bare Mo(110) versus bare amorphous Al2O3, initial uptake of MoOCl4 with no inhibitor, precursor supplied at 10 Pa; transition-state theory on rev-vdW-DF2//r²SCAN+rVV10 (no better than guessing on published processes) (remark: this method missed its lab check on sticking probabilities; first steps on ideal surfaces, not a film's selectivity; one patch of a glass that a learned potential made; this approach missed its lab check on selectivity; uptake on Mo(110) may be too high); log10 of the uptake rate on Mo(110) over that on bare Al2O3 (250 °C): 0.0; log10 of the uptake rate on Mo(110) over that on bare Al2O3 (400 °C): 0.0; log10 of the uptake rate on Mo(110) over that on bare Al2O3 (550 °C): 0.7